DFT results

| crystal | space group | method | formation energy [eV per atom] |
|---|---|---|---|
| NaSnIrH6 (sodium tin iridium hydride) | P3m1 | DFT (PBEsol) | -0.14 |
| LaYMn2Rh2P4 | C222 | DFT (PBEsol) | -1.09 |
| AgSbO3 (silver antimonate) | C2/m | DFT (r2SCAN) | -1.14 |
| ordered Mg0.5Hg0.5O | C2/c | SevenNet-l3i5 (machine-learned potential) | -1.42 |